DFT results

The (001) surface of BaTh3Ir4 in Pmmn was studied in PBE, where its WF equals 1.67 eV. Within the study of a defect (r2SCAN+rVV10, against HSE06's band edges), H(i) in lead(II) iodide (PbI2) in P6_3/mmc is found to have a defect formation energy (DFE) with E_F at the center of the band gap, under defect-favoring growth conditions of 1.30 eV. LaSmThAl6 in P-6m2 was studied in r²SCAN, where its ΔE_f equals -0.50 eV/atom. platinum on palladium on iridium (111) at a temperature of 110 °C was studied in RPBE harmonic vibrations, where its CO–metal stretching vibration frequency in the atop geometry equals 474 cm^-1. Ba2Ca2Bi2O in I4/mmm was studied in r2SCAN+rVV10, where its net spin moment equals 0.00 Bohr magnetons per atom. Within LDA, Ta4N5 in I4/m (compare: mixture) is found to have a DFT-LDA atomic volume of 10.81 Å3/atom and an energy of formation ΔE_f (DFT-LDA) of -1.475 eV/atom. (H3O)Cl in R3m was studied in HSE06, where its computed energy gap equals 6.82 eV. K2Pd7Sb2 in P321 was studied in r2SCAN+rVV10, where its D_calc equals 6.19 g cm⁻³, its energy relative to competing phases equals 81 meV atom⁻¹, its E_coh equals 3.79 eV/atom and its density of states at the Fermi level equals 0.46 per eV per atom. Si: silicon with 2 C and 1 O added, and 2 Si removed, structure 77c6bd was studied in our DFT code (PBEsol), where its energy referenced to the starting point equals -0.25 eV. Within PBEsol, β-zirconium diantimonide is found to have a net spin moment of 0.00 Bohr magnetons per atom. SiHMe2(OMe), 210 °C was studied in PySCF (B3LYP, small basis), where its energy of the transition state on the oxide equals 0.98 eV, its energy of reaction on the oxide equals -0.18 eV, its common logarithm of the pressure–time product needed to coat the hole, in Pa·s equals 12.7 and its log10 of the fractional coverage θ on the less reactive surface equals -3.00. Rb3NaMg4H12 in Im-3m was studied in r²SCAN, where its hydrogenic donor ionization energy E_D equals 24.67 meV, its a_B* of a hydrogen-like donor equals 17.1 Å and its static permittivity ε_s in the screened Coulomb potential of a point charge equals 17.6. Within G₀W₀@r2SCAN, with the vacuum from r2SCAN, a (0001)-oriented Ca2PbBi2O9 surface in R-3 is found to have a G₀W₀ ionisation potential (IP) of 8.63 eV and a G0W0 electron affinity of 5.82 eV. Ra2ScInO5 in Ima2 was studied in r²SCAN, where its atomic volume equals 17.3 Å3/atom. Within r2SCAN+rVV10, monazite-type bismuth phosphate is found to have a D_calc of 6.89 g cm⁻³, an energy relative to competing phases of -104 meV atom⁻¹ and an E_coh of 5.07 eV/atom. Measurements on BiPO4 (P21/m) find a density of 6.323 g/cm³. Within VASP (PBEsol with hybrid band edges), cubic GaN with 30% cubic AlN, doped with 10^16 cm⁻³ Mg, grown at 800 °C with anion share 1 and 10^0 bar of hydrogen (remark: hydrogen from H2 or its compound with the anion, whichever gives it the lower chemical potential) is found to have an acceptor level above the valence band maximum of 0.222 eV. Within r²SCAN, BaSi2P2ON6 in Pmn21 is found to have a bulk modulus B_0 of 127 GPa. Within ΔSCF with r2SCAN, the carbon–oxygen complex formed by replacing atoms B(1,1), N(0,0) and N(1,0) with C and N(0,-1) with O in hexagonal BN at (+3, +3)% applied strain is found to have a ground-state-to-triplet energy gap of 2.56 eV. Li3AlSe3 in P1 was studied in r2SCAN+rVV10, where its ΔE_f equals -1.29 eV/atom. H in W with 11 ppm vacancies at 480 °C was studied in PBE with harmonic transition-state theory and trapping, where its log10 of the permeability in mol m⁻¹ s⁻¹ Pa^(−1/2) equals -15.10. threefold vacancy beside Ti and Sc in HfO2 at Δμ(O) = −4.5 eV was studied in VASP (PBEsol, Makov-Payne), where its optical ionisation energy of the first captured electron equals 2.08 eV and its binding energy E_b equals 1.42 eV. CsK3S4 in P-3m1 was studied in r2SCAN+rVV10, where its atomic volume equals 32.0 Å3/atom. Ba2PtAg in Pmmn was studied in r²SCAN, where its D_calc equals 7.34 g cm⁻³, its energy relative to competing phases equals 24 meV atom⁻¹, its E_coh equals 3.74 eV/atom and its density of states at the Fermi level equals 0.62 per eV per atom. Within r2SCAN+rVV10, a (0001)-oriented NbSiAs2Te surface in P3m1 is found to have an E_surf of 0.17 J/m^2. a (100)-oriented rutile magnesium fluoride surface in P4_2/mnm was studied in r²SCAN, where its E_surf equals 0.88 J/m^2. Within r2SCAN+rVV10, Li5TcO6 in C2/m is found to have a net spin moment of 0.00 Bohr magnetons per atom. Within r²SCAN, K2NiP in Cmcm is found to have a ΔE_f of -0.29 eV/atom. Within r²SCAN, Mn3GaC in Pm-3m is found to have a net spin moment of 0.00 Bohr magnetons per atom. As measured, it has a saturation moment per atom of 0.852 μB (cubic perovskite, ferromagnetic cubic phase). Interstitial H in CdSnO3 in Pnma was studied in a hydrogen-like model (on r2SCAN's band mass), where its energy separation between the deepest defect level and the nearest band edge equals 0.01 eV and its interstitial hydrogen donor depth E_C − E_D equals 0.01 eV. Within the free ion's multiplets, Tm2SiI2 in R-3m is found to have a theoretical free-ion effective moment per f ion at 300 K of 7.6 μB. SiO2: α-quartz with 2 C, 1 N and 1 H added, and 2 Si removed, structure ff522c was studied in our DFT code (PBEsol), where its energy referenced to the starting point equals -0.35 eV. a (001)-oriented PdInCl7 surface in C2/m was studied in r2SCAN+rVV10, where its valence band maximum below the vacuum level equals 7.12 eV.